First-principles data

Calculations on Ge on Al's site next to Zn on Al's site in wurtzite AlN (space group P63mc) (charge +1, spin 1/2, about C1 symmetry, nucleus: Al with 4 N at 1.87 to 1.90 Å, 1.9 Å from the atom with the most spin, the higher in isotropic coupling's size of 2 such) with DD-PBE0 on HSE06 geometries yield a ²⁷Al quadrupolar coupling constant of 4.81 MHz and a net unpaired spin inside the atomic Voronoi polyhedron of -0.003 electrons. With PBEsol on HSE06 geometries, we obtain for the (Zn_Al–Ge_Al) defect complex in α-aluminum(III) oxide (space group R-3c) (charge -1, spin 1/2, about C3 symmetry, nucleus: Al with 6 O at 1.83 to 1.99 Å, 2.82 Å from the atom with the most spin, mean of 3 alike) (remark: this charge is never the stable one) a ²⁷Al quadrupolar coupling constant of 2.99 MHz and a net unpaired spin inside the atomic Voronoi polyhedron of 0.000 electrons.